Calculated properties

amorphous SiO2 surface with 4.1 OH groups per nm², band of the bend of OH bonded to Si (mixed with the Si-O stretch of OH bonded to Si; motion of the slab's own bonds; the lower in wavenumber of 2 such; 2 modes per cell) at the reacting site after the step O-H* + O-Ru(C5H5)* → (O)2Ru* + CpH (earlier: RuCp2 binds at O-H and loses Cp as CpH), cell area 1.5 nm² by rev-vdW-DF2 (remark: not checked against measurements; one small patch, and a learned potential made the glass; the product may have lower forms) → surface-normal component of the infrared intensity per cell 110 km/mol
monoclinic HfO2 (P21/c), S on O's site next to a vacancy of Hf, charge -1, spin 1/2, on the O site with 3 Hf at a mean 2.08 Å, about C1 symmetry, nucleus: O with 3 Hf at 2.05 to 2.10 Å, 2.76 Å from the atom with the most spin by DD-PBE0 on HSE06 geometries (remark: this charge is never the stable one) → isotropic ¹⁷O hyperfine constant A_iso -6.98 MHz, anisotropic ¹⁷O hyperfine coupling constant b (A∥ = a + 2b) -1.96 MHz, CQ(¹⁷O) 1.50 MHz, Voronoi spin population of the atom 0.013 electrons